Computed values

GdInMg (space group P-62m, No. 189); r2SCAN meta-GGA; net magnetic moment μ 0.0 μ_B/atom
K2NpO6Sr2 (space group C2/m, No. 12); r2SCAN meta-GGA; net magnetic moment μ 0.1 μ_B/atom
Nb3O24P6Zr (space group R3, No. 146); r2SCAN meta-GGA; net magnetic moment μ 0.0 μ_B/atom
Cu3(SeO3)2Cl2 (space group C2/m); r2SCAN+U+rVV10; net magnetic moment μ 0.0 μ_B/atom
Rb4BiNp3Te8 (space group R-3m); r2SCAN+rVV10; net magnetic moment μ 0.2 μ_B/atom
CeK4S8Y3 (space group R-3m, No. 166); r2SCAN+rVV10; net magnetic moment μ 0.1 μ_B/atom
C18H32Cl2CoN12O4 (space group P-1); r2SCAN+rVV10; net magnetic moment μ 0.0 μ_B/atom
ScZrGa (space group Fmmm); r2SCAN meta-GGA; net magnetic moment μ 0.0 μ_B/atom